Simulation summary

DFT-LDA run on CaPdGa2Ge (I4mm) (remark: doubtful: it includes the strain energy of another functional's geometry) finished: formation energy = -0.64 eV per atom
sX-LDA run on Hg4Se3Te3Zn2 (P3m1) finished: calculated gap between filled and empty levels = 0.000 eV
DFT (r2SCAN) run on BaRh2Sn (P63/mmc), (10-10) surface, film thickness 7.9 Å finished: mean distance to the nearest neighbour = 2.689 Å, distance between the film's outermost nuclei = 6.707 Å, shortest distance between two atoms = 2.579 Å
hybrid DFT (HSE06) run on CaSb7Te6 (R3m), long dopant–dopant distance finished: calculated gap between filled and empty levels = 0.025 eV
hybrid DFT (HSE06) run on O8SnTi3 (P2), P_O (site 2 of 4), substituted fraction x = 1/16 finished: substitution energy = 7.17 eV
r²SCAN+D3(BJ)-ATM run on Br2Cs2ORb2 (I4/mmm), Va_Br×, supercell size: 35 atoms, reference: pure elements (remark: doubtful: it includes the strain energy of another functional's geometry) finished: formation energy = 4.56 eV
DFT (r2SCAN) run on baddeleyite titanium dioxide, W_Ti, substituted fraction x = 1/8 finished: net spin moment of the cell = 2 μB
HSE06+D3(BJ) run on Pt2SSe2Te (Cm) finished: density of states within about 0.4 eV of the Fermi level = 0.174 states/eV per atom
DFT (PBEsol) run on Ni2Si (P-62m) finished: density of states within about 0.4 eV of the Fermi level = 0.452 states/eV per atom
hybrid DFT (HSE06) run on K2FeO6I (Fm-3m), neutral Fe-on-I antisite, 40-atom cell (remark: not the ground state) finished: calculated widest gap near the Fermi level = 0.475 eV, calculated gap between filled and empty levels = 0.366 eV, net spin moment of the cell = 25 μB, largest spin moment on one atom = 4.235 μB
hybrid DFT (HSE06) run on B3Hf2 (Cmcm), Al_B (site 3 of 3), substituted fraction x = 1/30 finished: density of states within about 0.4 eV of the Fermi level = 0.193 states/eV per atom
HSE12s run on Ag2Au6In (C2/m), (010) surface, film thickness 8.3 Å finished: calculated band gap = 0.00 eV
r²SCAN+SOC run on Ta3Mo5 (I4mm), (100) surface, 11.2 Å film (remark: doubtful: it includes the strain energy of another functional's geometry) finished: surface energy = 2.99 J/m²
PET-OMat-S (machine-learned potential) run on Al3Ca3NiSi2 (P-62m) finished: formation energy = -0.46 eV per atom
SevenNet-l3i5 (machine-learned potential) run on CuO6Y3 (P-1), (110) surface, film thickness 8.6 Å finished: surface energy = 0.99 J/m²
HISS run on As6LaY5 (C2/m), La_Y× (site 3 of 3), supercell of 36 atoms finished: density of states within about 0.4 eV of the Fermi level = 0.041 states/eV per atom
r²SCAN+D3(BJ) run on LaO6RuSb (P312) (remark: doubtful: it includes the strain energy of another functional's geometry) finished: formation energy = -2.11 eV per atom
DFT (PBEsol) run on inverse Heusler CoFe2Ge, Mn_Fe (next to 4 Co and 4 Fe), substituted fraction x = 1/16 finished: substitution energy = -0.03 eV
BEEF-vdW run on Al5CuPtSr (Imm2), (010) surface, film thickness 10.9 Å (remark: doubtful: it includes the strain energy of another functional's geometry) finished: surface energy = 1.24 J/m²
hybrid DFT (HSE06) run on CdInSbSe (R3m), (11-20) surface, film thickness 6.7 Å finished: ionization energy = 5.45 eV
DFT (r2SCAN) run on Sb3Y2Zr (I4/mmm) finished: formation energy = -1.15 eV per atom
PET-OMat-S (machine-learned potential) run on Nb4Si3W (I4/mcm), (101) surface, film thickness 4.5 Å finished: surface energy = 2.22 J/m²
DFT (r2SCAN) run on Hf2Ni4ZnGa (P-3m1) finished: formation energy = -0.52 eV per atom
hybrid DFT (HSE06) run on Al3RhRu2 (P4/mmm) (remark: doubtful: it includes the strain energy of another functional's geometry) finished: formation energy = -1.04 eV per atom